At the PBEsol level, the (001) facet of In2Te [C2/m] (d_slab = 6.2 Å) (remark: doubtful) shows a DOS near EF (about ±0.2 eV) of 0.380 states/eV per atom.
According to r2SCAN-L, V2AlTiC4 [C2/m] has a DOS near EF (about ±0.2 eV) of 0.315 states/eV per atom.
At the HSE06 level, Ni2PdFeMn2 [P4mm] shows a DOS near EF (about ±0.2 eV) of 0.286 states/eV per atom, a spin polarisation of the electronic states near the Fermi level of -26.83 % and a maximum spin magnetic moment on a single atom of 4.151 μB.
According to r2SCAN, MgCa5 [P-6m2] has a DOS near EF (about ±0.2 eV) of 1.131 states/eV per atom.
At the PBEsol level, the (110) facet of NbTiO4 [I41md] (d_slab = 7.1 Å) shows a DOS near EF (about ±0.2 eV) of 0.318 states/eV per atom.
According to r2SCAN, the (10-10) facet of ReTaSi [P-62m] (d_slab = 5.9 Å) has a DOS near EF (about ±0.2 eV) of 0.753 states/eV per atom.
According to PBEsol, a (110) film of NiAlP (about 12 Å thick (on the ordered crystal's own axes), with Ga for the outermost Al) has a DOS near EF (about ±0.2 eV) of 0.302 states/eV per atom.
According to HSEsol, Au3Sn4 [C2/m] has a DOS near EF (about ±0.2 eV) of 0.330 states/eV per atom.
According to HSE06, the (001) facet of In2CuAu6 [P42/mnm] (d_slab = 8.0 Å) has a DOS near EF (about ±0.2 eV) of 0.323 states/eV per atom.
At the HSE06 level, the (10-10) surface of CrIr5 [P-62m] (12.2 Å film) (remark: doubtful: the cells may be in different spin or electronic states, so their differences needn't come from the stated change) shows a DOS near EF (about ±0.2 eV) of 0.869 states/eV per atom.
At the r2SCAN+D3(BJ) level, the (001) facet of Al2Mo [Cmcm] (d_slab = 9.2 Å) shows a DOS near EF (about ±0.2 eV) of 0.646 states/eV per atom.
According to HISS, the (110) facet of Ru3Ta5 [P4/mmm] (d_slab = 9.0 Å) has a DOS near EF (about ±0.2 eV) of 0.574 states/eV per atom.